Calculated properties

Calculations on ZnCr2O7 (zinc dichromate) (space group C2) with r2SCAN+U yield an energy of formation of -1.62 eV/atom.

Calculations on Ti2CH (space group P3m1) with DFT (r2SCAN) yield an energy of formation of -0.79 eV/atom.